First-principles data

We ran r2SCAN+rVV10 on (tert-butylimido)tris(dimethylamido)tantalum adsorbed on a full inhibitor layer of (dimethylamino)trimethylsilane (bound by SiMe3(NMe2) → SiC5H14N* + ½ H2; 1.9 per nm²), less one molecule per cell, on bare (0001) face of ruthenium (in-plane cell area 1.57 nm²) and found that its shortest distance from the molecule's N to the surface's Ru is 2.20 Å, its shortest distance from the molecule's Ta to the surface's Ru is 2.93 Å, its height of the precursor's Ta above the undisturbed layer's top heavy atom is -1.8 Å and its net Bader charge of the adsorbed molecule is -0.09 e.